PdPt2Ni9 (space group P4/mmm) by EAM (force field) (remark: without LO-TO splitting) => highest-frequency Γ mode without LO–TO splitting 286 cm-1